DFT results

Within r²SCAN, the Sr_W defect (site 2 of 2) in γ-tungsten(VI) oxide (substituted fraction x = 1/8) is found to have a net spin magnetic moment per cell of 2 μB and a largest atomic spin magnetic moment of 1.086 μB.

Within r2SCAN+rVV10, the Sb_Se defect in orthorhombic SrGa2Se2Te2 (No. 66) (substituted fraction x = 1/8) is found to have a net spin magnetic moment per cell of 1 μB and a largest atomic spin magnetic moment of 0.316 μB.

The Ti_Mn defect in orthorhombic MgMn2O4 (magnesium manganite) (No. 70) (substituted fraction x = 1/8) was studied in r²SCAN, where its net spin magnetic moment per cell equals 3 μB and its largest atomic spin magnetic moment equals 4.189 μB.

Within PBEsol, the Bi_Te defect in tetragonal Cs2TeI4 (No. 139) (substituted fraction x = 1/4) is found to have a net spin magnetic moment per cell of 1 μB and a largest atomic spin magnetic moment of 0.463 μB.

Within AM05, a neutral Sn vacancy in Cs2BaSn2Te4 (C2/m) (27-atom cell) (remark: doubtful) is found to have a net spin magnetic moment per cell of 0.500 μB and a largest atomic spin magnetic moment of 0.238 μB.

Within PBEsol, the I_S defect (site 2 of 2) in monoclinic K2CdSnS4 (No. 5) (x_I = 25%) (remark: doubtful: the moment doesn't fit the electron count, so bands are partly filled on this k-mesh) is found to have a net spin magnetic moment per cell of 0.842 μB and a largest atomic spin magnetic moment of 0.159 μB.

The Hf_Zn defect in hexagonal zinc sulphide (substituted fraction x = 1/18) was studied in DD-RSH-CAM (remark: doubtful), where its net spin magnetic moment per cell equals 2 μB.

The Re_Si defect in hexagonal SiO2 (silica) (No. 182) (x_Re = 25%) was studied in r²SCAN, where its net spin magnetic moment per cell equals 1 μB.

Within r2SCAN+rVV10, the Se_N defect (3-fold site) in orthorhombic P4N6O (No. 58) (substituted fraction x = 1/24) is found to have a net spin magnetic moment per cell of 1 μB and a largest atomic spin magnetic moment of 0.173 μB.

Within r2SCAN+D3(BJ)-ATM, the Ag_Al defect in rhombohedral LAO (No. 167) (substituted fraction x = 1/8) is found to have a net spin magnetic moment per cell of 2 μB and a largest atomic spin magnetic moment of 0.841 μB.

A neutral Cu-on-Sb antisite in Cs4RbCuSb2 (R-3m) (32-atom cell) was studied in optB88-vdW (remark: doubtful: the moment doesn't fit the electron count, so bands are partly filled on this k-mesh), where its net spin magnetic moment per cell equals 1.701 μB and its largest atomic spin magnetic moment equals 0.062 μB.

The neutral O_i defect in cubic perovskite cesium manganese chloride (30-atom supercell) was studied in LDA, where its net spin magnetic moment per cell equals 0.000 μB and its largest atomic spin magnetic moment equals 4.651 μB.

The P_S defect (site 1 of 3) in monoclinic Mg2Zn2S3Se (No. 6) (substituted fraction x = 1/12) was studied in PBEsol, where its net spin magnetic moment per cell equals 1 μB and its largest atomic spin magnetic moment equals 0.285 μB.

Within LDA, the As_Se defect (site 2 of 4) in trigonal Mo2CrS2Se4 (No. 156) (substituted fraction x = 1/16) (remark: doubtful) is found to have a net spin magnetic moment per cell of 0.000 μB and a largest atomic spin magnetic moment of 0.000 μB.

The Gd_La defect in rhombohedral BaLaNO (No. 160) (substituted fraction x = 1/7) was studied in PBEsol, where its net spin magnetic moment per cell equals 7 μB and its largest atomic spin magnetic moment equals 6.870 μB.

Within GAM, the O_N defect (next to 3 Al and 1 Sc) in hexagonal ScGaAlN3 (No. 186) (substituted fraction x = 1/18) (remark: doubtful: the moment doesn't fit the electron count, so bands are partly filled on this k-mesh) is found to have a net spin magnetic moment per cell of 0.852 μB and a largest atomic spin magnetic moment of 0.173 μB.

Within PBEsol+U, the Ta_U defect in tetragonal Cs2US4 (No. 139) (substituted fraction x = 1/5) (remark: doubtful) is found to have a net spin magnetic moment per cell of 0.260 μB and a largest atomic spin magnetic moment of 0.024 μB.

The neutral H_i defect in trigonal NaHgBiF6 (No. 143) (27-atom supercell) was studied in LDA, where its net spin magnetic moment per cell equals 1 μB and its largest atomic spin magnetic moment equals 0.654 μB.

The Zn_Co defect in rhombohedral Mg2CrCo3S8 (No. 166) (substituted fraction x = 1/6) was studied in LDA (remark: not the ground state; doubtful: the moment doesn't fit the electron count, so bands are partly filled on this k-mesh), where its net spin magnetic moment per cell equals 5.225 μB and its largest atomic spin magnetic moment equals 2.646 μB.

The neutral v_In defect (site 2 of 4) in trigonal In4Ga2Se5S (No. 156) (36-atom supercell) was studied in LDA (remark: doubtful: the moment doesn't fit the electron count, so bands are partly filled on this k-mesh), where its net spin magnetic moment per cell equals 0.556 μB and its largest atomic spin magnetic moment equals 0.173 μB.

Within HSE06, the Ir_Al defect in copper aluminate spinel (x_Ir = 6.25%) (remark: doubtful) is found to have a net spin magnetic moment per cell of 4.001 μB and a largest atomic spin magnetic moment of 0.806 μB.

The Pb_Sb defect in tetragonal SrCaSb (No. 139) (substituted fraction x = 1/10) was studied in WC, where its net spin magnetic moment per cell equals 1 μB and its largest atomic spin magnetic moment equals 0.068 μB.

The Zn_Ga defect (next to 2 As and 2 Bi) in monoclinic Ga4As3Bi (No. 5) (substituted fraction x = 1/24) was studied in r2SCAN+D4 (remark: doubtful), where its net spin magnetic moment per cell equals 0.250 μB and its largest atomic spin magnetic moment equals 0.031 μB.

The Se_Cl defect (next to 2 Cd and 2 Sr) in monoclinic SrPbCdO2Cl2 (No. 8) (substituted fraction x = 1/8) was studied in PBEsol, where its net spin magnetic moment per cell equals 0.966 μB and its largest atomic spin magnetic moment equals 0.285 μB.